Task: estimate the r2SCAN result for a boron interstitial defect in WTa in Cmmm, #65.
Answer: binding energy (BE) of one additional B atom -0.53 eV, V(host + one B atom) − V(host) 9.6 Å3 and change in total magnetic moment of the cell on adding one B atom 0.00 Bohr magnetons

Q: What does r2SCAN give for the (001) surface of Ba2Zn(PO4)2 in C2/m?
A: The ionization potential (IP) is 5.90 eV.

Task: estimate the r2SCAN result for Lu₅S₂ in C2/c, #15.
Answer: calculated density 9.50 g/cm^3, formation energy with respect to competing phases 142 meV per atom, cohesion energy 4.98 eV per atom and total density of states (TDOS) at E_F 0.78 per eV per atom

Task: estimate the derived from HSE06, and from the study of doping limits (r2SCAN, against HSE06's band edges) result for ZnCdLi₂P₂ in R3m, #160.
Answer: energy difference between the n-type and p-type doping limits 1.10 eV

Q: What does r2SCAN give for a (100)-oriented Sc₃BiS₆ surface in P2₁/m, #11?
A: The surface formation energy is 0.57 J/m2.

Task: estimate the r2SCAN result for a (111)-oriented Co₅Fe surface in Cmmm, #65.
Answer: workfunction 4.55 eV

Q: What does the study of doping limits (r2SCAN+rVV10, against HSE06's band edges) give for LaKS₄ in P4/nbm, #125?
A: The E_CBM − E_pin for n-type doping is 1.12 eV, the E_pin(p-type) − E_VBM is -0.40 eV and the lower of the n-type and p-type doping limits is -0.40 eV.

Task: estimate the r2SCAN result for a (001)-oriented V₃TaC surface in Pnma, #62.
Answer: surface formation energy 3.06 J/m2

Task: estimate the r2SCAN result for a (101̄)-oriented CoZr₂As surface in P2₁/m, #11.
Answer: surface formation energy 1.52 J/m2

Q: What does HSE06 give for Ta₅Sr₃O₁₅ in P4/mbm, #127?
A: The calculated density is 7.64 g/cm^3 and the formation energy with respect to competing phases is 43 meV per atom.

Q: What does r2SCAN give for ZrMn6GaSn5 in P-6m2?
A: The mean E_vac for a set of vacancies is 1.08 eV.

Task: estimate the r2SCAN result for Ni₅AsSe₂ in I4/mmm, #139.
Answer: bulk modulus 36 GPa

Task: estimate the r2SCAN+D4 result for a (011̄8)-oriented Y₄N₃ surface in R3̄m, #166.
Answer: workfunction 2.36 eV

Task: estimate the r2SCAN result for a phosphorus interstitial defect in In₂MgGeN₄ in I4̄2m, #121 (remark: may include the filling of a band, with the framework broken).
Answer: binding energy (BE) of one additional P atom -4.28 eV

Task: estimate the r2SCAN result for a (101)-oriented Nb₄TiC₄ surface in C2/m, #12.
Answer: surface formation energy 2.12 J/m2

Task: estimate the r2SCAN result for Cd as a dilute alloying solute in Ti₉ScN₉ in P1̄, #2.
Answer: E_sol(Cd) 3.61 eV, ΔH_sol(Cd) at saturation 3.61 eV and Cd-induced volume change per dopant atom 5.8 Å3

Q: What does r2SCAN+U give for MnCa₂F₆ in P3̄m1, #164?
A: The E_form is -3.81 eV per atom.

Q: What does HSE06 give for PrPb₂SbO₆ in R3̄, #148 (remark: 4f moments left out)?
A: The magnetization M is 0.00 Bohr magnetons per atom.

Q: What does r2SCAN+rVV10 give for GaZnGeAs₃ in Cm, #8?
A: The magnetization M is 0.00 Bohr magnetons per atom.

Task: estimate the r2SCAN result for ZrHf₃O in R3̄, #148.
Answer: shear modulus 75 GPa and elastic modulus 190 GPa

Q: What does r2SCAN+rVV10 give for BeCd₃Se₄ in I4̄2m, #121?
A: The E_form is -0.76 eV per atom.

Task: estimate the r2SCAN result for La2Zn6Ge3 in P-62m.
Answer: magnetization M 0.00 Bohr magnetons per atom

Q: What does HSE06 give for HgCu₂GeSeS₃ in Cm, #8?
A: The magnetization M is 0.00 Bohr magnetons per atom.

Q: What does HSE06 give for Ba3MgSb2O9 in P63/mmc?
A: The minimum vertical separation between the two lowest conduction bands near the CBM (HSE06, up to 5 eV) is 0.75 eV.

Task: estimate the r2SCAN+rVV10 result for the (11-22) surface of Sc5Pb3 in P63/mcm.
Answer: surface formation energy 1.25 J/m2

Q: What does G0W0@r2SCAN give for Pb3SnTe4 in Pm-3m?
A: The calculated E_g (G0W0) is 0.42 eV.

Q: What does r2SCAN+U give for MnZnSiO₄ in R3̄, #148?
A: The cell volume per atom is 13.0 Å^3/atom.

Q: What does r2SCAN give for a (011)-oriented AuRh₃La₆ surface in Amm2, #38?
A: The surface formation energy is 0.79 J/m2.

Task: estimate the RPBE result for a (101̄4)-oriented NiErSb surface in P6₃/mmc, #194.
Answer: RPBE E_ads(N₂, molecular) -0.42 eV

Q: What does r2SCAN+rVV10 give for Sc₂Ba₃O₆ in I4/mmm, #139?
A: The calculated density is 5.44 g/cm^3, the formation energy with respect to competing phases is -6 meV per atom and the cohesion energy is 6.30 eV per atom.

Q: What does r2SCAN+U, scaled to measurement give for KCdAsO4 in R-3?
A: The photoluminescence (PL) emission energy of divalent manganese from r2SCAN with a Hubbard U correction is 1.97 eV.

Q: What does r2SCAN give for Mn3MoSe6 in R-3?
A: The E_form is -0.66 eV per atom.